Simulation summary

- wurtzite aluminum nitride, Si dopant on an Al site adjacent to a N self-interstitial, charge +1, spin 1/2, about Cs symmetry, nucleus: Al with 4 N at 1.86 to 1.88 Å, 2.9 Å from the atom with the most spin: DD-PBE0 on HSE06 geometries ²⁷Al quadrupolar coupling constant 7.03 MHz, atomic spin population (Voronoi partitioning) 0.000 electrons